Calculated properties

crystal & space group & system & theory & remark & result \\
\hline
scandium aluminate & R3c, No. 161 & - & LDA & - & reciprocal of the direction-averaged inverse hole effective mass 1.081 m_0 \\
ZrMoTeO8 & P3m1, No. 156 & isolated sheet, 2 layers & PBE & doubtful & reciprocal of the direction-averaged inverse hole effective mass 6.873 m_0 \\
ordered W0.5Mo0.5O3 & Pm, No. 6 & - & rev-vdW-DF2 & doubtful & reciprocal of the direction-averaged inverse hole effective mass 1.772 m_0 \\
SnSi3O8 & P2 & - & PBE+D3 & - & reciprocal of the direction-averaged inverse hole effective mass 1.318 m_0 \\
SnHfGe2O8 & P2, No. 3 & - & PBEsol & doubtful & reciprocal of the direction-averaged inverse hole effective mass 1.962 m_0 \\
SnGeSeTe & R3m, No. 160 & - & r²SCAN & doubtful: the gap is so narrow that the bands may be inverted & reciprocal of the direction-averaged inverse hole effective mass 0.074 m_0 \\
CsRbLiInCl6 & R3m, No. 160 & - & vdW-DF & - & reciprocal of the direction-averaged inverse hole effective mass 1.895 m_0; ΔE_mix vs. R-3m Cs2LiInCl6 and R-3m Rb2LiInCl6 1.556 meV atom⁻¹ \\
thortveitite-type yttrium disilicate & - & - & revPBE & - & reciprocal of the direction-averaged inverse hole effective mass 2.644 m_0 \\